Crystal; Symmetry; System; Theory; Defect acceptor charge transition level (CTL) relative to EV from the HSE06 hybrid functional [eV]; Deepest defect transition level measured from the nearer of the VBM and CBM (HSE06) [eV]
monoclinic Bi7Ta3O18; C2/m, No. 12; Fe atom occupying a Bi lattice site (FeBi); the study of a defect in HSE06 (with r²SCAN's lattice and size correction); 1.79; 1.79